1. tetragonal Hf2TaInC (P4/mmm): SG4 ΔE_f -0.41 eV atom⁻¹